Computed values

We ran PBE0-D3(BJ)//ωB97X-D3(BJ) on the gas-phase reaction CH3CH2SH + Si(O)(OSiH3)3 → CH2CH2SH + Si(OH)(OSiH3)3 (second reactant: a molecular model of a non-bridging oxygen, which is an Si-O radical; surface modeled: silica) (remark: not checked against measurements) and found that its heat of reaction ΔH at 298 K is -88.2 kJ/mol.

When the formation of SiH3 and HI from SiH3I and a free H atom via gas-phase abstraction is calculated with r2SCAN-D4//ωB97X-D3(BJ), the heat of reaction ΔH at 298 K is 5.2 kJ/mol.

We ran ωB97M-V//ωB97X-D3(BJ) on the gas-phase reaction SiH2Cl2 + CH3OH → SiHCl2OCH3 + H2 and found that its heat of reaction ΔH at 298 K is -110.1 kJ/mol, its reaction Gibbs energy Δ_rG at 100 °C and 1 bar is -94.7 kJ/mol, its reaction Gibbs energy Δ_rG at 200 °C and 1 bar is -90.6 kJ/mol, its reaction Gibbs energy Δ_rG at 300 °C and 1 bar is -86.7 kJ/mol and its reaction Gibbs energy Δ_rG at 400 °C and 1 bar is -83.1 kJ/mol.

We ran r2SCAN-D4//ωB97X-D3(BJ) on the gas-phase reaction HfI4 + Si(OH)3(Si(OH)3) → Hf(Si(OH)3)I3 + SiI(OH)3 (second reactant: a molecular model of an oxygen vacancy, which is an Si-Si bond; surface modeled: silica) (remark: not checked against measurements; the pair has a much lower bound form, so the molecule may stay on the site instead; the new group bends back onto the metal, which a surface may not allow) and found that its heat of reaction ΔH at 298 K is 86.3 kJ/mol.

When the gas-phase reaction AlBrCl2 → AlBrCl + Cl is calculated with ωB97M(2)//PBE0-D3(BJ) (remark: not checked against measurements), the ΔH_rxn at 298 K is 476.7 kJ/mol.

When the gas-phase reaction Al(N(CH3)2)2(CH3) → Al(N(CH3)2)(CH3N)(CH3) + CH3 is calculated with ωB97M-V//PBE0-D3(BJ) (remark: not checked against measurements), the ΔH_rxn at 298 K is 359.7 kJ/mol.

We ran r2SCAN-D4//ωB97X-D3(BJ) on the gas-phase silylation MoO2Br2 + Si2H6 → MoO2(SiH3)Br + SiH3Br (remark: not checked against measurements; a species has a lower, rearranged form) and found that its heat of reaction ΔH at 298 K is 44.2 kJ/mol.

We ran r2SCAN-D4//PBE0-D3(BJ) on the gas-phase reaction AlMe2(nPr) → AlHMe2 + propene (remark: not checked against measurements) and found that its heat of reaction at 298 K (ΔH, negative if exothermic) is 114.4 kJ/mol.

We ran CCSD(T)//ωB97X-D3(BJ) on the metathesis reaction SiCl(CH3)3 + AlH3 → SiH(CH3)3 + AlH2Cl in the gas phase (remark: not checked against measurements) and found that its heat of reaction ΔH at 298 K is -51.5 kJ/mol.

When the gas-phase reaction Zr(iPr)4 → ZrH(iPr)3 + propene is calculated with ωB97M(2)//PBE0-D3(BJ) (remark: not checked against measurements), the heat of reaction at 298 K (ΔH, negative if exothermic) is 99.2 kJ/mol.

When WOCl4 + SiH2 → WO(SiH2Cl)Cl3 (insertion, gas phase) is calculated with PBE0-D3(BJ)//ωB97X-D3(BJ) (remark: the same calculation in ωB97M-V missed its lab check on transition metals' reaction enthalpies), the heat of reaction ΔH at 298 K is -265.4 kJ/mol.

We ran ωB97M-V//PBE0-D3(BJ) on the gas-phase reaction MoOF → MoF + O (remark: not checked against measurements) and found that its ΔH_rxn at 298 K is 615.0 kJ/mol.

We ran r2SCAN-D4//ωB97X-D3(BJ) on the gas-phase ligand exchange GeCl4 + SiH2I2 → GeCl3I + SiH2ClI (remark: not checked against measurements) and found that its heat of reaction ΔH at 298 K is -21.1 kJ/mol.

We ran CCSD(T)//PBE0-D3(BJ) on the gas-phase reaction Cd(NEt2)2 → CdH(NEt2) + EtN=CHMe (remark: not checked against measurements) and found that its heat of reaction at 298 K (ΔH, negative if exothermic) is 59.0 kJ/mol.

We ran CCSD(T)//ωB97X-D3(BJ) on gas-phase silyl group transfer between Zn(C2H5)2 and SiHCl3 producing Zn(SiCl3)(C2H5) and C2H6 (remark: not checked against measurements) and found that its heat of reaction ΔH at 298 K is -48.1 kJ/mol.

When the gas-phase reaction SbBr3 + H2O → SbBr2(OH) + HBr is calculated with CCSD(T)//PBE0-D3(BJ) (remark: not checked against measurements), the heat of reaction at 298 K (ΔH, negative if exothermic) is 51.5 kJ/mol.